Computed values

| Crystal | Case | Method | Remark | O 1s binding energy (referenced to the vacuum level of the adsorbate-free surface, calibrated to one measured line) [eV] | O 1s core-level shift with respect to the substrate line [eV] | O 1s initial-state shift vs. the substrate line [eV] | ΔBE_final(O 1s) vs. substrate peak [eV] |
|---|---|---|---|---|---|---|---|
| α-cristobalite SiO2(101) with 4.9 single silanols per nm² | surface O atom (bonded to Si, and to Hf of the adsorbate; 0.3 Å below the adsorbate-free surface's top heavy atom) beside the adsorbed product of the step O-HfCl2(OH)* + H2O → O-HfCl(OH)2* + HCl (earlier: HfCl4 binds at O-H and loses Cl as HCl, then H2O replaces the grafted group's Cl with OH, releasing HCl), coverage 0.61 per nm² | r2SCAN ΔSCF on r2SCAN+rVV10 geometries | its lab check passed, but had no case like this; the product may have lower forms | 537.30 | -0.67 | -0.15 | -0.52 |